Calculated properties

- lanthanum silver antimonide (LaAgSb2) in P4/nmm, Bi replacing Sb (4-fold site), 25% Bi-doped: r2SCAN density of electronic states g(E) within roughly 0.4 eV on either side of the Fermi level 0.295 states/eV per atom
- W2HfMoS4Se4 in Pm: LDA (remark: doubtful) density of electronic states g(E) within roughly 0.4 eV on either side of the Fermi level 0.330 states/eV per atom
- Th-Ni-In compound ThNiIn in P-62m, Pt replacing Ni (next to 3 In and 6 Th), 16.7% Pt-doped: PBEsol density of electronic states g(E) within roughly 0.4 eV on either side of the Fermi level 0.610 states/eV per atom
- Au-Bi-In-Sn compound Au3Bi3In2Sn in P3m1: PBE density of electronic states g(E) within roughly 0.4 eV on either side of the Fermi level 0.431 states/eV per atom
- Si2CGe in R3m, neutral C-on-Ge antisite, 28-atom cell: LDA density of electronic states g(E) within roughly 0.4 eV on either side of the Fermi level 0.165 states/eV per atom
- niobium tungsten selenide (NbWSe4) in P-6m2: r2SCAN+D3(BJ) density of electronic states g(E) within roughly 0.4 eV on either side of the Fermi level 0.395 states/eV per atom
- MoCoSi in F-43m, Al substituting for Si, 12.5% Al: WC (remark: doubtful: the average over energy may be far from the value at the Fermi level itself, and can even change the other way) density of electronic states g(E) within roughly 0.4 eV on either side of the Fermi level 0.987 states/eV per atom, spin polarisation near the Fermi level 25.32 %
- B20 PtAl in P2_13: r2SCAN (remark: doubtful) density of electronic states g(E) within roughly 0.4 eV on either side of the Fermi level 0.162 states/eV per atom
- PbSi4C5 in R3m: PBEsol density of electronic states g(E) within roughly 0.4 eV on either side of the Fermi level 0.048 states/eV per atom
- LaBC in I4mm: r2SCAN+SOC density of electronic states g(E) within roughly 0.4 eV on either side of the Fermi level 0.383 states/eV per atom
- W2CTa in R-3m: r2SCAN density of electronic states g(E) within roughly 0.4 eV on either side of the Fermi level 0.523 states/eV per atom
- Ni-Ag-In compound NiAg3In2 in Pm: PBEsol density of electronic states g(E) within roughly 0.4 eV on either side of the Fermi level 0.396 states/eV per atom
- Ti-Ta-Nb-Al compound Ti2TaNbAl12 in Pmmm, neutral Ta on the Ti site, 32-site supercell: PBEsol density of electronic states g(E) within roughly 0.4 eV on either side of the Fermi level 0.280 states/eV per atom
- sodium iron arsenide (NaFeAs) in P4/nmm: WC (remark: doubtful) density of electronic states g(E) within roughly 0.4 eV on either side of the Fermi level 0.666 states/eV per atom
- Sr-Ca-Au-Hg compound Sr3Ca3Au2Hg2 in Amm2: PBE+D3 density of electronic states g(E) within roughly 0.4 eV on either side of the Fermi level 0.660 states/eV per atom
- rock-salt InN, neutral N vacancy defect, 32-site supercell: PBEsol density of electronic states g(E) within roughly 0.4 eV on either side of the Fermi level 0.089 states/eV per atom